Calculated properties

Q: What does r2SCAN meta-GGA give for an O atom (bonded to 2 In and 1 Ga; 3.48 Å from the defect) at an O vacancy holding one H (charge +1; as H on metal; the missing O was bonded to 3 In and 1 Zn; nearest metals Zn at 1.9 Å, In at 2.0 Å, In at 2.4 Å, In at 2.4 Å and Ga at 3.5 Å) in amorphous InGaZnO4 (remark: such values missed their lab check; a learned potential made the glass)?
A: The oxygen-17 quadrupolar coupling C_Q is 6.10 MHz and the electric field gradient asymmetry parameter is 0.34.